optB88-vdW//r²SCAN+rVV10 run on pristine Ru(0001), inhibitor layer of pinacolborane (bound by HBpin → BC6H12O2* + ½ H2), 1.57 nm² cell (remark: r2SCAN+rVV10 missed its lab check on layers' densities and losses) finished: θ_sat, until sites run out or further molecules gain over 1.6 eV less than the first = 2.5 molecules per nm²
r²SCAN ΔSCF on HSE06 geometries run on amorphous In3GaZn2O8 with an amorphous Al2O3 overlayer, Zn atom (bonded to 4 O at 1.90 to 2.29 Å; 2.2 Å from the defect's centre; 3.3 Å into the amorphous In3GaZn2O8 from the interface) at an O vacancy (charge +2; 2.8 Å into the amorphous In3GaZn2O8 from the interface) in a stack (remark: atoms' shifts narrowly missed their lab check; one small model of the interface; includes a wider rearrangement of the stack; atoms move off their sites) finished: Zn 2p binding energy shift with respect to the same atom without the defect = 1.02 eV
LDA run on anatase TiO2 supercell of 8 formula units with 1 Al and 1 P substituting for Ti, lowest arrangement found, stress-free, space group P1, the ideal anatase cell's axes a ≤ b (remark: not checked against measurements; includes local shifts around the defects) finished: avg. Ti polar shift ∥ a = 0.044 angstrom, avg. Ti polar shift ∥ b = 0.013 angstrom, mean Ti polar displacement along the c axis = 0.003 angstrom, formal-charge ionic polarization = 19.4 μC/cm2
PBEsol on HSE06 geometries run on beta-Si3N4, O–H defect pair (O_i–H_i), charge 0, spin 1/2, about C1 symmetry, nucleus: Si with 4 N at 1.71 to 1.75 Å, 2.94 Å from the atom with the most spin (remark: this charge is never the stable one; the isotropic part lacks core polarization) finished: ²⁹Si isotropic hyperfine coupling constant = 7.78 MHz, axial spin-dipolar term b of the ²⁹Si A-tensor (A∥ = a_iso + 2b) = -0.81 MHz
harmonic transition-state theory on optB88-vdW//rev-vdW-DF2 run on formation of CH3CH(CH3)CH3* and TiBr3* from Ti(CH3CH(CH2)CH3)Br3* and H* on the Al termination of Al3Ti(110) (remark: the same calculation in rev-vdW-DF2 missed its lab check on barriers) finished: log10 of the forward rate coefficient in s⁻¹ per surface site at 200 °C, for unit coverages of the reactants = 5.1, log10 of the forward rate coefficient in s⁻¹ per surface site at 300 °C, for unit coverages of the reactants = 6.6, log10 of the forward rate coefficient in s⁻¹ per surface site at 400 °C, for unit coverages of the reactants = 7.7
r²SCAN+rVV10 run on bare Cu(111), reaction PhSH → SPh* + H* (by S-H scission; PhSH = benzenethiol), 0.88 nm² cell (remark: not checked against measurements) finished: reaction energy to the adsorbed products, relative to the separated reactants = -2.11 eV
r²SCAN run on LaRh3 in R-3m, r2SCAN structure finished: product of bulk resistivity and electron mean free path for current along a, with constant mean free path = 11.3 ×10⁻¹⁶ Ω m², (ρ₀λ)_c, constant mean free path = 13.7 ×10⁻¹⁶ Ω m², resistivity-mean free path product ρλ in the constant-λ approximation (from the orientationally averaged conductivity) = 12.0 ×10⁻¹⁶ Ω m²
rev-vdW-DF2 run on the reaction SiClN(CH3)2* → SiN(CH3)2* + Cl* on Si-terminated Mo5Si3(110) (remark: not checked against measurements) finished: reaction energy with each species adsorbed separately = -0.53 eV
scalar-relativistic Hartree-Fock run on isolated neutral Be–Sn atom pair, lowest electronic state found, relative to the separate atoms (remark: not checked against measurements) finished: interaction energy at a separation of 0.125 Å = 9145.5 eV, interaction energy at a separation of 0.15 Å = 6667.4 eV, interaction energy at a separation of 0.2 Å = 3965.7 eV, interaction energy at a separation of 0.25 Å = 2521.2 eV, interaction energy at a separation of 0.3 Å = 1664.5 eV, interaction energy at a separation of 0.35 Å = 1142.2 eV
harmonic transition-state theory on rev-vdW-DF2 run on CH3OH* → CH3O* + H* on Mo(110) precovered with 10.7 F/nm², 1.12 nm² cell (remark: this method missed its lab check on clean surfaces' barriers; the layer has a lower arrangement that the search missed; the barrier may be too high, as the path starts above the reactants' lowest state; counts from the reactant's rearranged layer; the top may be too high, as its layer is in a higher form than the reactant's) finished: log10 of the backward rate constant in site⁻¹ s⁻¹ at 300 °C and unit coverages = -2.9
ωB97M-V/SMD//B3LYP-D4 run on Si–Br bond cleavage by F⁻ in SiH2(SiH3)–Br (a cluster model of halogen-etched silicon) in aqueous solution, 3 further explicit waters, etchant at 1 mol/L, associative path (remark: this method missed its lab check; the change with temperature is unreliable; rough, as its top isn't a saddle) finished: ΔG‡ at 80 °C (maximum rise in G from the reactants or any prior minimum) = 40.1 kJ mol⁻¹, per-bond log10 TST rate (rate in s⁻¹) for 1 M etchant at T = 80 °C = 6.9
transition-state theory with Eckart tunneling on PBE0-D3(BJ)//ωB97X-D3(BJ) run on gas-phase silylation Ru(MeCp)2 + SiH4 → Ru(MeCp)(SiH3) + MeCpH, MeCpH: 1-methylcyclopentadiene (remark: not checked against measurements; in ωB97M-V at 300 °C it's limited by the products' separation, so only an upper bound) finished: log10 k_HPL at 100 °C (k in cm³/molecule/s) = -46.1, log10 k_HPL at 200 °C (k in cm³/molecule/s) = -37.5, log10 k_HPL at 300 °C (k in cm³/molecule/s) = -31.9, log10 k_HPL at 400 °C (k in cm³/molecule/s) = -28.0